According to r2SCAN+rVV10, the reaction O-Zr(NEtMe)3* + NH2 → O-Zr(NEtMe)2(NMeCHMe)* + NH3 (hydrogen abstraction by a radical; following O-H* + Zr(NEtMe)4 → O-Zr(NEtMe)3* + HNEtMe; the grafted Zr is bonded to one O and one OH of the surface) on OH-terminated α-cristobalite SiO$_{2}$(101) with 4.9 OH nm⁻² as single silanols (cell area 1.63 nm²) (remark: the saddle may be that of another motion; charges from the smooth valence density) has a QTAIM charge on the reacting C atom at the transition state of 0.33 e, a QTAIM charge on the reacting H atom at the transition state of 0.08 e and a QTAIM charge on the reacting N atom at the transition state of -0.91 e. According to DFT-r2SCAN, the H-Ta pair (H$_{\mathrm{i}}$–Ta$_{\mathrm{Hf}}$) in HfO$_{2}$ [No. 29] (charge -3, C1 symmetry, local vibrational mode: the 2nd highest of 3) has a H→D isotope shift of the defect's harmonic vibrational frequency of -371.5 1/cm and a ratio of harmonic wavenumbers before and after replacing the H atom in the defect with deuterium of 1.389. At the DFT-HSE06 level, the vacancy-Ge pair (V$_{\mathrm{O}}$–Ge$_{\mathrm{Al}}$) in sapphire (Al$_{2}$O$_{3}$) (net spin moment: 0 μB for charge +3, 1 μB for charge +2, metastable defect configuration for charge +3) (remark: one charge is never the lowest (negative U); the pair isn't bound at some charges; the carrier moves to other atoms on the way, and a lower barrier may exist; such barriers missed their lab check, and real ones can be far lower) shows a nonradiative electron capture barrier in the Marcus approximation, charge state +3 before capture of 2.46 eV.